Calcium at the aluminum position adjacent to germanium at the aluminum position in aluminum nitride (charge -1, spin 1/2, about C1 symmetry, nucleus: N with 3 Al at 1.86 to 1.87 Å and 1 Ge at 1.97 Å, 1.97 Å from the atom with the most spin) was studied in PBEsol on HSE06 geometries (remark: this charge is never the stable one), where its ¹⁴N isotropic hyperfine coupling constant equals 64.5 MHz, its dipolar hyperfine coupling T of ¹⁴N (A∥ = A_iso + 2T) equals 6.15 MHz, its quadrupolar coupling constant CQ for nitrogen-14 equals 1.37 MHz and its Voronoi spin population of the atom equals 0.140 electrons.
Within HSE, Fe on Ga's site next to O on N's site in wurtzite GaN (P63mc) (charge +1, spin 5/2, about Cs symmetry, nucleus: N with 1 Fe at 1.94 Å and 3 Ga at 1.95 to 1.96 Å, 1.94 Å from the atom with the most spin) is found to have a ¹⁴N isotropic hyperfine coupling constant of 4.93 MHz, a dipolar hyperfine coupling T of ¹⁴N (A∥ = A_iso + 2T) of 0.97 MHz, a quadrupolar coupling constant CQ for nitrogen-14 of -0.61 MHz, a quadrupole asymmetry parameter of 0.22, a Voronoi spin population of the atom of 0.183 electrons and a Ns↑ − Ns↓ in the atom's PAW sphere of 0.010 electrons.